According to r2SCAN+rVV10, LiBaAs2 (Pnma, #62) has an atomic volume of 24.9 A^3/atom.

At the r2SCAN meta-GGA level, La3InAl2 (P-3m1, #164) shows a real permittivity ε′ at 633 nm of -3.4 and an optical dielectric constant (imaginary part, 633 nm) of 20.

At the r2SCAN meta-GGA level, Ac2BrF5 (Immm) shows a calculated lowest direct bandgap including spin-orbit interaction of 5.98 eV.

According to r2SCAN+rVV10, KCe2CuSe4 (Cmcm, #63) has a magnitude of the Cu quadrupole coupling constant of 9.61 MHz and a highest Cu NQR frequency of 5.52 MHz.

According to r2SCAN+rVV10, CsRbEu2Bi2 (P4mm) has an effective density of states in the valence band at 300 K of 5.5e+21 cm⁻³, a valence-band separation E_v1 − E_v2 within the VBM spin channel of 0.00 eV and an E_VBM − E_VBM(opposite spin) of 0.94 eV.

According to r2SCAN meta-GGA, Tb4Ni13C4 (Cmmm, #65) has an atomic volume of 12.7 A^3/atom.

According to r2SCAN meta-GGA, NaBeZnAs2 (C2/m) has a magnitude of the Be quadrupole coupling constant of 0.138 MHz, a highest Be NQR frequency of 0.073 MHz, a V_zz at the Zn nucleus of 2.31 ×10²¹ V/m², an asymmetry parameter η of the Zn EFG tensor of 0.84, a magnitude of the Zn quadrupole coupling constant of 6.80 MHz and a highest Zn NQR frequency of 1.85 MHz.

At the r2SCAN meta-GGA level, SrY3 (P-6m2, #187) shows a Sr local moment of -0.12 Bohr magnetons.